Calculated properties

Q: What does PBE give for the (010) surface of orthorhombic ZnGeN2 [Pna21] (13.0 Å film)?
A: The surface energy per unit area is 1.6 J/m2.

Q: What does PET-OMat-S (machine-learned potential) give for the (11-20) surface of LiFeN [P63mc] (4.4 Å film)?
A: The surface energy per unit area is 1.3 J/m2.

Q: What does PET-OMat-S (machine-learned potential) give for the (001) facet of vaesite (NiS2) (11.0 Å thick film)?
A: The surface energy per unit area is 0.2 J/m2.

Q: What does LDA give for a Ga3As2Sb(010) slab [Imm2] (18.8 Å thick film) (remark: doubtful: it includes the strain energy of another functional's geometry)?
A: The surface energy per unit area is 0.8 J/m2.

Q: What does PBEsol give for a Ru2IrCo(100) slab [I4/mmm] (7.4 Å thick film) (remark: doubtful: it includes the strain energy of another functional's geometry)?
A: The surface energy per unit area is 3.3 J/m2.

Task: estimate the r²SCAN result for a FeSi-type CrSi(001) slab (9.1 Å thick film) (remark: doubtful).
Answer: surface energy per unit area 2.3 J/m2

Task: estimate the PET-OMat-S (machine-learned potential) result for a wurtzite CdSe(10-10) slab (11.2 Å thick film).
Answer: surface energy per unit area 0.2 J/m2

Task: estimate the MACE-MPA-0 (machine-learned potential) result for the (100) surface of ZnSiO3 [C2/m] (11.8 Å film).
Answer: surface energy per unit area 1.5 J/m2

Task: estimate the MACE-MPA-0 (machine-learned potential) result for a CuAl4(001) slab [I4/m] (5.9 Å thick film).
Answer: surface energy per unit area 0.8 J/m2

Task: estimate the optB86b-vdW result for the (010) surface of HfMo [Cmmm] (7.4 Å film) (remark: doubtful: it includes the strain energy of another functional's geometry).
Answer: surface energy per unit area 2.0 J/m2

Q: What does PBE give for a HfSnO4(001) slab [P2/c] (5.3 Å thick film)?
A: The surface energy per unit area is 1.2 J/m2.

Task: estimate the PET-OMat-S (machine-learned potential) result for the (0001) surface of hcp Ni [P63/mmc] (18.1 Å film).
Answer: surface energy per unit area 2.0 J/m2
In experiments on Ni (Fm-3m), the mean surface energy is 2.28 J/m² (crystal-vapor).

Task: estimate the PBE result for a HfFeSe(110) slab [F-43m] (6.1 Å thick film) (remark: doubtful).
Answer: surface energy per unit area 1.3 J/m2

Task: estimate the MEAM (force field) result for a LiMg2(0001) slab [P6_3/mmc] (7.6 Å thick film).
Answer: surface energy per unit area 0.7 J/m2

Task: estimate the SevenNet-l3i5 (machine-learned potential) result for the (0001) surface of Lu2O3 [P-3m1] (11.3 Å film).
Answer: surface energy per unit area 0.8 J/m2

Task: estimate the LDA result for a MoGeSi(110) slab [I4mm] (7.0 Å thick film) (remark: doubtful: it includes the strain energy of another functional's geometry).
Answer: surface energy per unit area 2.2 J/m2

Q: What does PBEsol give for an ordered Ta0.5Nb0.5C(11-20) slab [R-3m] (7.9 Å thick film) (remark: doubtful: it includes the strain energy of another functional's geometry)?
A: The surface energy per unit area is 3.6 J/m2.

Q: What does SevenNet-0 (machine-learned potential) give for a Hf2TiN3(110) slab [I4/mmm] (6.7 Å thick film)?
A: The surface energy per unit area is 1.4 J/m2.

Q: What does PBEsol give for an ordered Sn0.5Ge0.5N(010) slab [Ima2] (7.7 Å thick film)?
A: The surface energy per unit area is 1.2 J/m2.

Task: estimate the PET-OMat-S (machine-learned potential) result for a Mo3Ru3Co(11-20) slab [R3m] (5.4 Å thick film).
Answer: surface energy per unit area 2.4 J/m2

Q: What does r²SCAN give for a PdNi5(001) slab [P2/m] (6.1 Å thick film) (remark: doubtful: it includes the strain energy of another functional's geometry)?
A: The surface energy per unit area is 2.2 J/m2.

Task: estimate the PBE result for an ordered Hf0.5Zr0.5O2(001) slab [P2_1] (10.6 Å thick film).
Answer: surface energy per unit area 2.0 J/m2

Task: estimate the PBEsol result for a dhcp Al(0001) slab (11.8 Å thick film).
Answer: surface energy per unit area 1.0 J/m2
Measurements on Al (Fm-3m) find a mean surface energy of 0.98 J/m² (solid-vapor surface).

Q: What does AM05 give for the (100) surface of WMoSi4 [C2/m] (15.6 Å film) (remark: doubtful: it includes the strain energy of another functional's geometry)?
A: The surface energy per unit area is 2.9 J/m2.